Simulation summary

HSE gives calcium metatantalate (CaTa2O6) (space group C2/m, #12) a formation energy from the elements of -3.1 eV per atom.
r²SCAN+D3(BJ)+SOC predicts that a sheet of ZrSn4S2Se8 (space group Cm, #8) (1 monolayer) (remark: doubtful: it includes the strain energy of another functional's geometry) has a formation energy from the elements of -0.6 eV per atom.
SOGGA gives W3MoS4Te4 (space group Cm) (remark: doubtful: it includes the strain energy of another functional's geometry) a formation energy from the elements of -0.5 eV per atom.
r²SCAN gives LaScTiIr2 (space group I-4m2, #119) a formation energy from the elements of -0.9 eV per atom.
HSE predicts that Cs8K2Cu2O4TeS (space group I4/mmm, #139) has a formation energy from the elements of -1.0 eV per atom.
SevenNet-0 (machine-learned potential) gives HfTaGaC (space group P-3m1, #164) a formation energy from the elements of -0.7 eV per atom.
LDA gives Ti2GeO6 (space group P42/mnm, #136) (remark: doubtful: it includes the strain energy of another functional's geometry) a formation energy from the elements of -2.9 eV per atom.
r²SCAN gives Y3IrAg2 (space group P-3m1, #164) a formation energy from the elements of -0.6 eV per atom.